First-principles data

Crystal	System	Method	Remark	Result
Si(111), with one H on each top Si atom	etch step (*Si)SiH3 + HCl(g) → *SiH + SiH3Cl(g) (HCl breaking the last Si-Si back bond), 1.15 nm² cell	transition-state theory on rev-vdW-DF2//r²SCAN+rVV10	r2SCAN+rVV10 missed its lab check on barriers	common logarithm of the reaction frequency per free site in s⁻¹ at 25 °C, gas supplied at 1 Torr -17.5; common logarithm of the reaction frequency per free site in s⁻¹ at 250 °C, gas supplied at 1 Torr -9.0; common logarithm of the reaction frequency per free site in s⁻¹ at 600 °C, gas supplied at 1 Torr -4.4; log10 of the rate constant (s⁻¹) from the adsorbed state at 25 °C -10.5
amorphous SiO₂ slab carrying 4.1 F atoms per nm² of surface	etch step (*O)SiF3 + COF2(g) → *OCOF + SiF4(g) (COF2 breaking the last Si-O back bond; once the site has reacted with 1 HF), at the Si that starts bonded to F at 1.56, F at 1.57, F at 1.57 and O at 1.61 Å, whose 1.61 Å bond breaks, 1.45 nm² cell	transition-state theory on HSE06-D3(BJ)//r²SCAN+rVV10	r2SCAN+rVV10 missed its lab check on barriers; one patch of a glass that a learned potential made; one site of one small amorphous model; the surface is metastable, as it has a lower form	decadic logarithm of the barrier-crossing frequency per vacant site in s⁻¹ from the gas at 1 Torr and 25 °C -21.8; decadic logarithm of the barrier-crossing frequency per vacant site in s⁻¹ from the gas at 1 Torr and 250 °C -12.4; decadic logarithm of the barrier-crossing frequency per vacant site in s⁻¹ from the gas at 1 Torr and 600 °C -7.2; log10 of the rate constant in s⁻¹ for reaction from the adsorbed state at 25 °C -13.8; log10 of the rate constant in s⁻¹ for reaction from the adsorbed state at 250 °C -3.6